Computed values

According to r2SCAN meta-GGA, the TiP/Ge (001) metal-semiconductor junction has an interfacial energy per unit area (γ_int) of 1.79 J m-2.

According to r2SCAN+rVV10 with HSE06 band edges, P-3m1 Mg3Sb2(0001) on Fm-3m K2Te(111) has an E_v(film) - E_v(substrate) of 2.44 eV and an E_c(film) - E_c(substrate) of 0.18 eV.

At the r2SCAN+rVV10 level, Bi(0001) on AlN(11−20) (wurtzite structure) (remark: this method failed its lab check) shows a work of separation W_sep of 0.52 J m-2, a work of adhesion W_ad (at most 2γ_metal) of 0.52 J m-2 and a Young's contact angle of 47 °.

At the r2SCAN+rVV10 level, P4/nmm LaOF(100) on P-4m2 AlInP2(100) [zincblende (110)] shows a work of separation W_sep of 1.92 J m-2, a minimum interfacial distance of 1.79 angstrom and a dipole-induced potential shift at the interface of -3.01 eV.

At the r2SCAN+rVV10 level, hexagonal Zr (0001) on top of hexagonal Co (0001) shows a work of separation W_sep of 4.40 J m-2, a minimum interfacial distance of 2.49 angstrom and a work function difference (film minus the substrate) of -0.69 eV.

At the r2SCAN+rVV10 level, the Ir (111)–scheelite-structured BaWO4 (101) interface shows an equilibrium interface separation d_eq of 2.29 angstrom.

According to r2SCAN with HSE06 band edges, the a-ZrO2/ReY interface (remark: a learned potential made the glass; doubtful) has a p-SBH of 4.382 eV.

According to r2SCAN+rVV10, tetragonal BaNb7O9 (001) on top of fcc Ni (111) has a work of separation W_sep of 1.60 J m-2, a minimum interfacial distance of 2.42 angstrom and a work function difference (film minus the substrate) of -2.00 eV.

At the HSE06 hybrid DFT level, C49-TiSi2(021) on Si(110) (remark: an idealized interface; the same calculation in r2SCAN failed its lab check) shows a Schottky barrier height for electrons, φ_Bn of 0.56 eV and a SBH for holes of 0.59 eV.

At the dielectric-dependent hybrid r2SCAN level, CdF2 in Fm-3m shows a theoretical E_g (with SOC) of 7.83 eV. In the lab, it shows a band gap of 8.0 eV (approximate).

At the r2SCAN+rVV10 with HSE06 band edges level, the Cd (0001)–HfO2 (001) (tetragonal zirconia type) interface shows an n-SBH of 1.25 eV.

At the dielectric-dependent PBE0 level, amorphous Be0.6La0.4O1.2 on 4H-SiC (remark: a learned potential made the glass) shows a theoretical gate dielectric bandgap of 6.147 eV.

At the r2SCAN+rVV10 level, the Na (110)–C40-structured TaSi2 (11−21) interface shows a work of separation W_sep of 1.27 J m-2, a work of adhesion W_ad (at most 2γ_metal) of 0.53 J m-2, a Young's contact angle of 0 ° and an equilibrium interface separation d_eq of 2.38 angstrom.

At the r2SCAN+rVV10 with HSE06 band edges level, InSe (0001) [P6_3/mmc] covered by triclinic In4Sn3O12 (001) shows an E_v(film) - E_v(substrate) of -2.09 eV and an E_c(film) - E_c(substrate) of -0.44 eV.

At the dielectric-dependent PBE0 level, an a-Ca0.6Er0.4O1.03N0.11/4H-SiC gate stack (remark: a learned potential made the glass; 4f levels left out) shows a theoretical gate dielectric bandgap of 3.721 eV.

At the r2SCAN meta-GGA level, the ErSi/Si (110) metal-semiconductor junction, with segregated Be shows an interfacial energy per unit area (γ_int) of 1.01 J m-2.